Simulation summary

With r2SCAN, we obtain for an O atom (bonded to 1 In, 1 Ga and 1 Zn; 2.49 Å from the defect) at an O vacancy (charge 0; the missing O was bonded to 1 In, 1 Ga and 1 Zn; nearest metals Zn at 1.7 Å, In at 1.7 Å, Ga at 2.8 Å, In at 3.1 Å and Ga at 3.3 Å) in low-density amorphous InGaZnO4 (5.24 g/cm³) (remark: such values missed their lab check; a learned potential made the glass) a ¹⁷O C_Q of 3.49 MHz and a quadrupolar asymmetry parameter ηQ of 0.24.